Simulation summary

hcp Ru(0001) roughened by a two-layer-high mound of about one monolayer of its own atoms, 101 Å² surface cell / DFT-r2SCAN (remark: not checked against measurements) / fraction of reflected electrons that keep their in-plane wavevector: 0.16 / fraction of electrons reflected into another band: 0.65